| Crystal | Method | Remark | Result |
|---|---|---|---|
| P212121 BaGeO3(001) on Pnma LaFeO3(110) | r²SCAN+rVV10 with HSE06 band edges | - | hole barrier from BaGeO3 into LaFeO3 -0.883 eV; electron barrier from LaFeO3 into BaGeO3 0.964 eV |
| 4H SiC(11-20) on P63mc ZnO(10-10) | r²SCAN+rVV10 | - | ideal work of separation (W_sep) 2.65 J/m^2; shortest interfacial contact distance 1.68 Å; dipole potential step across the interface 1.08 eV |
| rhombohedral Ni3S2(10-11)/orthorhombic FeSe2(101) | r²SCAN+rVV10 | this method failed a lab check: work of separation | ideal work of separation (W_sep) 1.31 J/m^2 |
| P42/mnm TiO2(101) on C2/m MgV2O6(001) | r²SCAN+rVV10 | - | ideal work of separation (W_sep) 1.10 J/m^2; shortest interfacial contact distance 1.76 Å; dipole potential step across the interface 1.20 eV |